Computed values

According to PET-MAD-S 1.6 (machine-learned potential), La2Cu3Si (P63/mmc) (remark: without LO-TO splitting) has a highest zone-center phonon frequency of 253 cm⁻¹.
According to HISS, V2Rh2In (I4/mmm) (remark: doubtful: the average over energy may be far from the value at the Fermi level itself, and can even change the other way) has a density of states within about 0.4 eV of the Fermi level of 0.430 states/eV per atom.
At the r2SCAN level, a Sc_Hf center (13-fold site) in Hf6RhSn2 (P-62m) (1 out of 18) shows a substitution energy of -0.23 eV.
According to rVV10, a sheet of BiInSb2Se6 (Cm) (1 layer) (remark: doubtful) has an electron affinity of 5.00 eV.